DFT results

Sr₂CN₂F₂ (P3̄m1, no. 164), (112̄0) facet, 8.0 Å slab / GAM / electron affinity: 1.26 eV
PtNiF₂ (R3̄m, no. 166) / DFT-r2SCAN (remark: doubtful) / density of states within about 0.2 eV of the Fermi level: 0.392 states/eV per atom / mean Fermi velocity: 4.652 10⁵ m/s / spin polarisation near the Fermi level: -61.00 %
Cd₇S₄Se₃ (R3m, no. 160) / DFT-HSE06 / calculated widest gap near the Fermi level: 1.644 eV / calculated gap between filled and empty levels: 1.644 eV
Al4TiGeO10 (Amm2), Si substituting for Al (site 2 of 2), 8.33% Si / DD-RSH-CAM / calculated gap between filled and empty levels: 3.751 eV / net spin moment of the cell: 1 μB / largest spin moment on one atom: 0.734 μB